First-principles data

- Ca2Pd3Ag (R-3m, #166), yttrium replacing calcium (Y_{Ca}), with 25% yttrium: WC electronic density of states near the Fermi level (within about 0.4 eV) 0.430 states/eV per atom
- MnAu12Ag3 (P4/mmm, #123): r2SCAN meta-GGA (remark: doubtful) electronic density of states near the Fermi level (within about 0.4 eV) 0.316 states/eV per atom